DFT results

Within r²SCAN+rVV10, delafossite PdRhO₂ is found to have a solar absorptance αs (flat surface) of 58 %, a Q_LSP (−ε′/ε″) at 633 nm of 0.00 and a reflectance (633 nm) of 39 %.
Within r²SCAN, Ti2CdC in P63/mmc is found to have a solar absorptance αs (flat surface) of 48 %, a Q_LSP (−ε′/ε″) at 633 nm of 0.00, a reflectance (633 nm) of 47 %, a polarization-dependent reflectance difference (633 nm) of 2 points, a second-highest principal plasma energy divided by the highest of 1 and a light transmittance τv of a layer of thickness 10 nm under daylight illumination of 34 %.
Ir₃O₆(O₂) in P2/m was studied in r²SCAN, where its solar absorptance αs (flat surface) equals 58 %, its Q_LSP (−ε′/ε″) at 633 nm equals 0.37, its reflectance (633 nm) equals 45 % and its light transmittance τv of a layer of thickness 10 nm under daylight illumination equals 67 %.
Within r²SCAN, LiRhAl2 in Fm-3m is found to have a solar absorptance αs (flat surface) of 29 %, a Q_LSP (−ε′/ε″) at 633 nm of 2.08, a reflectance (633 nm) of 75 %, a light transmittance τv of a layer of thickness 10 nm under daylight illumination of 61 %, a polarization-dependent reflectance difference (633 nm) of 0 points and a second-highest principal plasma energy divided by the highest of 1.